Computed values

orthorhombic CTe2 (Pbcn, #60) (at 2 GPa) was studied in LDA, where its theoretical band-gap energy equals 0.00 eV.
Sc6Bi2SbTe3 (C2/m) was studied in HSE06, where its mean density of states in a window of roughly ±0.4 eV centred on E_F equals 0.460 states/eV per atom.
CuInSn (R-3m) was studied in r2SCAN (remark: doubtful: it includes the strain energy of another functional's geometry), where its E_f equals 0.08 eV atom⁻¹.
Within rev-vdW-DF2, rhombohedral HfZr2S3Se3 (R3, #146) (-1.5% strain along the [11-20] axis, no transverse cell relaxation) is found to have a theoretical band-gap energy of 0.32 eV.